First-principles data

| compound | case | method | remark | result |
|---|---|---|---|---|
| Si(111), with one H on each top Si atom | etch step (*Si)GeBr3 + H(g) → *Si• + GeHBr3(g) (H• breaking the last Ge-Si back bond, from the Ge side), 1.15 nm² cell | HSE06-D3(BJ)//r2SCAN+rVV10 with a ωB97M-V cluster correction | r2SCAN+rVV10 missed its lab check on barriers; semilocal DFT tends to lower or remove radicals' barriers; the saddle covers only a later part of the step | energy of the TS referenced to the separated reactants 0.14 eV |
| hydroxylated m-ZrO₂(-111) surface (4.5 bridging OH/nm²) | reaction O-H* + MoO2Cl2 → O-MoO2Cl* + HCl at a full inhibitor layer of bis(dimethylamino)dimethylsilane (bound by SiMe2(NMe2)2 + H* → SiC4H12N* + C2H7N; 2.3 per nm²), lateral cell area: 1.33 nm² | optB88-vdW//r2SCAN+rVV10 | not checked against measurements; an unconfirmed saddle; the reference layer relaxed to a lower form | transition-state energy referenced to the reactants at infinite separation 1.50 eV; transition-state energy relative to the adsorbed state 1.92 eV; increase in TS energy caused by the inhibitor, relative to the uninhibited surface, each at its best site 3.36 eV |
| a-Si₃N₄ with 4.3 NH₂/nm² and 4.3 NH/nm² | reaction N-H* + Hf(MeCp)2Me2 → N-Hf(MeCp)2Me* + CH4 (Hf(MeCp)2Me2 = dimethylbis(methylcyclopentadienyl)hafnium) at a full inhibitor layer of acetylacetone (enol) (bound by Hacac + NH2* → C5H7O2* + NH3; 3.4 per nm²), lateral cell area: 1.16 nm² | ωB97M-V//r2SCAN+rVV10 | not checked against measurements; from a constrained structure, not a true saddle; its edge-sharing tetrahedra may be unusually reactive; one patch of a glass that a learned potential made; the slab has a lower form | transition-state energy referenced to the reactants at infinite separation 7.76 eV; transition-state energy relative to the adsorbed state 8.64 eV; increase in TS energy caused by the inhibitor, relative to the uninhibited surface, each at its best site 7.56 eV |
| amorphous SiO2 with 4.1 OH per nm² | reaction [C8H11O2Si]* + Mo(CO)6 → [C8H11O2Si]Mo(CO)5* + CO at a full inhibitor layer of trimethoxy(phenyl)silane (bound by SiPh(OMe)3 + H* → SiC8H11O2* + CH4O; 2.1 per nm²), less one molecule per cell,, 1.45 nm² cell | ωB97M-V//r2SCAN+rVV10 | not checked against measurements; one patch of a glass that a learned potential made; the reference layer relaxed to a lower form; the slab has a lower form | transition-state energy referenced to the reactants at infinite separation 0.81 eV; transition-state energy relative to the adsorbed state 1.57 eV; reaction energy before product desorption, relative to the separated reactants 0.22 eV; reaction energy between isolated reactants and isolated products 0.41 eV |
| clean (0001) facet of Ru | reaction RuCp2 → C10H9Ru* + H* (by C-H scission; RuCp2 = bis(cyclopentadienyl)ruthenium) at a full inhibitor layer of acetic acid (bound by AcOH → C2H3O2* + ½ H2; 7.6 per nm²), lateral cell area: 1.57 nm² | optB88-vdW//r2SCAN+rVV10 | not checked against measurements; from a constrained structure, not a true saddle; the inhibitors move aside, over an unknown barrier | transition-state energy referenced to the reactants at infinite separation 6.19 eV; transition-state energy relative to the adsorbed state 6.65 eV; increase in TS energy caused by the inhibitor, relative to the uninhibited surface, each at its best site 7.75 eV |
| clean (110) facet of W | reaction Ru(dmpd)2 → C14H21Ru* + H* (by C-H scission; Ru(dmpd)2 = bis(2,4-dimethylpentadienyl)ruthenium), lateral cell area: 1.13 nm² | r2SCAN+rVV10 | this method missed its lab check on barriers; crowded by its periodic images | transition-state energy referenced to the reactants at infinite separation -4.95 eV |
| a-Al₂O₃ slab with 7.2 surface OH per nm² | reaction [C2H5S]* + MoO2Cl2 → Cl* + [C2H5S]MoO2Cl at a full inhibitor layer of ethanethiol (bound by EtSH + OH* → C2H5S* + H2O; 4.5 per nm²), less one molecule per cell,, lateral cell area: 1.11 nm² | optB88-vdW//r2SCAN+rVV10 | not checked against measurements; one patch of a glass that a learned potential made; the slab has a lower form | transition-state energy referenced to the reactants at infinite separation -0.63 eV; transition-state energy relative to the adsorbed state 0.51 eV; reaction energy before product desorption, relative to the separated reactants -1.18 eV; reaction energy between isolated reactants and isolated products -0.24 eV |
| amorphous Hf2Si2O5N2 | reaction Hf-O + H2O → Hf-OH + H-O of one molecule with one Hf-O bond, at one 2.36 Å bond picked as typical, with the attacked Hf bonded to 6 O and 1 N, and the leaving O to 3 Hf at angles of 91° and 124° to the bond | r2SCAN+rVV10 | barely checked against measurements; a learned potential made the glass; other bonds change too; probably about 0.2 eV too low, to judge by coupled cluster on molecules; the search is unsure in glasses with a metal | ΔE‡ (relative to the separated gas molecule and glass) 0.90 eV; ΔE‡ relative to the molecule's lowest minimum beside the bond 1.25 eV |